DFT results

Mg3SbAs (C2/m) was studied in r²SCAN (remark: doubtful: the cell and its end members may not have kept one structure), where its energy of mixing from Mg3Sb2 and Mg3As2 in the P-3m1 structure equals 22.34 meV/atom.